First-principles data

[r2SCAN+rVV10] a-MoO3 with 4.1 OH/nm² (Mo native oxide model), MoCl5 adsorbed on a full inhibitor layer of bis(dimethylamino)dimethylsilane (bound by SiMe2(NMe2)2 + H* → SiC4H12N* + C2H7N; 2.0 per nm²), slab cell with a surface area of 1.46 nm² (remark: a structure isn't fully relaxed; one patch of a glass that a learned potential made): smallest separation between an Mo atom of the molecule and an N atom of an inhibitor = 2.44 angstrom, z(Mo, precursor) − z(top heavy atom, undisturbed layer) = 1.2 angstrom, total Bader charge of the adsorbed molecule = -0.21 e